{"compound": "InAlP2", "space_group": "P3m1, #156", "method": "PBE", "lowest q = 0 optical phonon frequency ν_opt (minus sign if imaginary) [cm^-1]": 75.79, "average high-frequency dielectric constant": 9.240}
{"compound": "Fe2Co3Pt3", "space_group": "Fmmm, #69", "method": "EAM (force field)", "lowest q = 0 optical phonon frequency ν_opt (minus sign if imaginary) [cm^-1]": 56.63}
{"compound": "LiCaAlAs2", "space_group": "Pmmm, #47", "method": "PET-OMat-S (machine-learned potential)", "lowest q = 0 optical phonon frequency ν_opt (minus sign if imaginary) [cm^-1]": 65.74}
{"compound": "In6P5As", "space_group": "C222", "system": "-0.8% biaxial strain in the (001) plane", "method": "r²SCAN", "lowest q = 0 optical phonon frequency ν_opt (minus sign if imaginary) [cm^-1]": 59.98}
{"compound": "PbGeSiN4", "space_group": "Pm", "method": "MACE-MPA-0 (machine-learned potential)", "lowest q = 0 optical phonon frequency ν_opt (minus sign if imaginary) [cm^-1]": 38.91}
{"compound": "HfZrSe4", "space_group": "C2/m, #12", "system": "+1.5% biaxial strain in (100), no Poisson relaxation", "method": "PET-OMat-S+D3(BJ) (machine-learned potential)", "lowest q = 0 optical phonon frequency ν_opt (minus sign if imaginary) [cm^-1]": 59.47}
{"compound": "Ni2CuSn", "space_group": "R3m, #160", "method": "SevenNet-0 (machine-learned potential)", "lowest q = 0 optical phonon frequency ν_opt (minus sign if imaginary) [cm^-1]": -25.65}
{"compound": "Ga2PAs", "space_group": "P3m1, #156", "method": "PBE", "lowest q = 0 optical phonon frequency ν_opt (minus sign if imaginary) [cm^-1]": 65.66}
{"compound": "In3Al3N2Sb4", "space_group": "P3m1, #156", "method": "MACE-MPA-0 (machine-learned potential)", "lowest q = 0 optical phonon frequency ν_opt (minus sign if imaginary) [cm^-1]": -54.89}
{"compound": "Mn3Co6Zn2Sb", "space_group": "P-3m1, #164", "method": "PET-OMat-S (machine-learned potential)", "lowest q = 0 optical phonon frequency ν_opt (minus sign if imaginary) [cm^-1]": 90.09}
{"compound": "GeSiO4", "space_group": "Cmmm, #65", "system": "+2% equibiaxial strain in (001)", "method": "rigid-ion Morse (force field)", "lowest q = 0 optical phonon frequency ν_opt (minus sign if imaginary) [cm^-1]": 214.2}
{"compound": "Pd3Cd3P2", "space_group": "Pm, #6", "method": "PET-OMAD-S (machine-learned potential)", "lowest q = 0 optical phonon frequency ν_opt (minus sign if imaginary) [cm^-1]": 57.63}
{"compound": "NaCu3OS", "space_group": "R3m, #160", "method": "PBE+U+D3", "lowest q = 0 optical phonon frequency ν_opt (minus sign if imaginary) [cm^-1]": 74.40}
{"compound": "Ti2SiGe", "space_group": "Pmmm", "method": "PET-MAD-S 1.6 (machine-learned potential)", "lowest q = 0 optical phonon frequency ν_opt (minus sign if imaginary) [cm^-1]": 98.53}
{"compound": "BaSc2NbO6", "space_group": "R32", "method": "SevenNet-l3i5 (machine-learned potential)", "lowest q = 0 optical phonon frequency ν_opt (minus sign if imaginary) [cm^-1]": -220.7}
{"compound": "La2ScYO6", "space_group": "P4/mmm, #123", "method": "PET-OMat-S (machine-learned potential)", "lowest q = 0 optical phonon frequency ν_opt (minus sign if imaginary) [cm^-1]": -254.0}
{"compound": "PbCaZrNbO6", "space_group": "F-43m, #216", "method": "SevenNet-0 (machine-learned potential)", "lowest q = 0 optical phonon frequency ν_opt (minus sign if imaginary) [cm^-1]": -163.8}
{"compound": "CuAu-type LiBi", "method": "r²SCAN", "lowest q = 0 optical phonon frequency ν_opt (minus sign if imaginary) [cm^-1]": 162.2}
{"compound": "GeSc4Te7", "space_group": "P-3m1", "method": "optB88-vdW", "lowest q = 0 optical phonon frequency ν_opt (minus sign if imaginary) [cm^-1]": 25.68}
{"compound": "Ru2PtNiAl4", "space_group": "P4/mmm, #123", "method": "MACE-MPA-0 (machine-learned potential)", "lowest q = 0 optical phonon frequency ν_opt (minus sign if imaginary) [cm^-1]": 77.13}
{"compound": "HfZrC2", "space_group": "P4/mmm, #123", "system": "ε_[100] = -3%, uniaxial", "method": "PET-OMAD-S (machine-learned potential)", "lowest q = 0 optical phonon frequency ν_opt (minus sign if imaginary) [cm^-1]": 165.1}
{"compound": "fluorite-type CoSi2", "space_group": "Fm-3m", "method": "PET-MAD-S 1.6 (machine-learned potential)", "lowest q = 0 optical phonon frequency ν_opt (minus sign if imaginary) [cm^-1]": 301.8}
{"compound": "CdZn2O3", "space_group": "I-4m2", "system": "+1.5% biaxial strain in the (001) plane, other dimensions held", "method": "PET-MAD-S 1.6+D3(BJ) (machine-learned potential)", "lowest q = 0 optical phonon frequency ν_opt (minus sign if imaginary) [cm^-1]": 83.48}
{"compound": "Cu2ScGaO4", "space_group": "P-3m1, #164", "method": "SevenNet-l3i5 (machine-learned potential)", "lowest q = 0 optical phonon frequency ν_opt (minus sign if imaginary) [cm^-1]": 53.07}